First-principles data

| Crystal | System | Functional | Remark | ¹⁷O quadrupole coupling C_Q (eQV_zz/h) [MHz] |
|---|---|---|---|---|
| melt-quenched amorphous InGaZnO4 (quench rate 3 K/ps) | O atom (bonded to 1 Ga and 3 Zn; 3.79 Å from the defect) at an O vacancy holding one H (charge -1; as H on metal; the missing O was bonded to 2 In and 1 Zn; nearest metals In at 1.8 Å, In at 1.8 Å, Zn at 2.0 Å, Ga at 3.0 Å and Ga at 3.4 Å) | LAK on r²SCAN geometries | such values missed their lab check; a learned potential made the glass; metals trap two of the electrons, and in HSE06 such forms are almost never as stable as charge +1 | -3.68 |